{"formula": "V₂N (divanadium nitride)", "sg": "No. 162", "case": "In impurity, rich limits from the elemental reference phases or the onset of spontaneous vacancy formation, neglecting secondary compound phases", "xc": "RPBE on r2SCAN geometries", "remark": "the same calculation in r2SCAN missed its lab check; this route is in doubt", "equilibrium activation energy for diffusion by the V vacancy mechanism, relative to its most stable site (V-rich limit) [eV]": 4.65, "equilibrium activation energy Q for diffusion via V vacancies in the N-rich limit, measured from its lowest-energy site [eV]": 3.37}
{"formula": "alpha-quartz SiO2", "sg": "P3221", "case": "vacancy of O next to interstitial H, net spin 1 μB at charge 0 and 0 μB at charge -1, in a metastable form at charge 0", "xc": "DFT-r2SCAN", "remark": "one charge is never the lowest (negative U); such values missed their lab check", "Franck–Condon energy EFC in final charge state 0, from the ground-state geometry of initial charge state -1 [eV]": 2.09, "Franck–Condon energy EFC in final charge state -1, from the ground-state geometry of initial charge state 0 [eV]": 2.59}
{"formula": "HfZrO₄ (HZO)", "sg": "No. 7", "case": "Cr dopant on a Hf site, polar orthorhombic phase, Hf and Zr in alternate (001) planes, charge 0, spin 1, about C1 symmetry, nucleus: Cr with 6 O at 1.79 to 2.15 Å, part of the defect and with the most spin", "xc": "DFT-HSE06", "N↑ − N↓ in the atom's Voronoi cell [electrons]": 2.072, "net s-electron spin within the atom's projector augmented-wave sphere [electrons]": 0.020, "p-orbital spin population in the atom's PAW sphere [electrons]": 0.019, "integrated d spin density inside the atomic PAW sphere [electrons]": 2.047}
{"formula": "F-substituted 2H-WS₂ (P63/mmc, 6.25% of the S sublattice, 2.3×10²¹ dopants/cm³)", "case": "bulk, supercell with neutral dopants, fixed undoped r2SCAN+rVV10 lattice, Wyckoff site symmetry m, spin-orbit coupling omitted", "xc": "HSE06 on r2SCAN+rVV10 geometries", "remark": "not checked against measurements; another form is close in energy, and other methods may prefer it", "net magnetisation per impurity atom [μB]": 1, "local magnetic moment of F [μB]": 0.05, "magnetic moment on the ligands of F [μB]": 0.80}
{"formula": "Cu₂O (copper(I) oxide)", "sg": "No. 224", "case": "Cl dopant on an O site, net spin moment: 1 μB for charge 0, 0 μB for charge -1, metastable defect configuration for charge 0", "xc": "DFT-r2SCAN", "remark": "it has rearranged away from the named sites; one charge is never the lowest (negative U); from an extrapolated curve; such barriers missed their lab check, and real ones can be far lower", "classical hole trapping barrier from configuration-coordinate potential energy curves, defect charge -1 before capture [eV]": 0.15}
{"formula": "parallel bilayer of CdI2-type ZnBr2 on GaSe sliding from AbbA BcA to AbbA CaB stacking", "case": "stacking sequence read from the bottom up, capital letters denote anions, lattice-matched by strain", "xc": "optB86b-vdW", "remark": "not checked against measurements", "lattice constant [Å]": 3.758, "change in the electrostatic potential step (top vacuum minus bottom vacuum) [mV]": 29.7, "2D switchable OOP polarization (half the absolute change in dipole moment per area) [pC/m]": 0.132}
{"formula": "solid Sn(C7H5O2)2(Me)2 (C7H5O2 has SMILES O=c1cccccc1[O-])", "case": "molecular crystal, space group P21/c, 4 formula units per primitive cell", "xc": "rev-vdW-DF2", "d_avg(Sn–O) [Å]": 2.215, "d_avg(Sn–C) [Å]": 2.167, "smallest intermolecular O–H separation [Å]": 2.20, "smallest intermolecular C–H separation [Å]": 2.59, "closest intermolecular H···H contact [Å]": 2.24, "smallest intermolecular Sn–C separation [Å]": 4.39}
{"formula": "m-hafnia", "case": "complex of a Nb dopant on a Hf site and a Si dopant on a Hf site, total spin moment of 0 μB in the +1 charge state and 1 μB in the 0 charge state", "xc": "DFT-HSE06", "remark": "such values missed their lab check", "FWHM at 0 K of the luminescence from electron capture by a centre of charge +1 [eV]": 0.55}